DFT results

r²SCAN+rVV10 gives FNO on α-cristobalite SiO2(101) with 4.9 single silanols per nm² (coverage 0.61 × 10¹⁴ cm⁻², molecular state) (remark: this method missed its lab check) a binding energy to the surface (negative if bound) of -0.54 eV.
HSE06-D3//r²SCAN+rVV10 gives SiH3(NMe2) adsorbed on hydroxylated monoclinic HfO2(001), with 7.6 bridging OH per nm² (coverage 0.95 × 10¹⁴ cm⁻², molecular state) (remark: not checked against measurements; partly dissociated, with a bond stretched by over 18%) a binding energy to the surface (negative if bound) of -1.09 eV.
RPBE//rev-vdW-DF2 predicts that SiH4 adsorbed on Mo(111) (remark: the same calculation in rev-vdW-DF2 missed its lab check; some starts fell apart, so it may be short-lived) has a ΔE_ads (negative for stable adsorption) of -0.84 eV.
ωB97M-V//r²SCAN+rVV10 gives GeCl4 adsorbed on bare anatase TiO2(101) (coverage 0.86 per nm², intact) (remark: not checked against measurements; at best metastable, as a reacted form is lower in r2SCAN+rVV10) a binding energy to the surface (negative if bound) of -0.76 eV.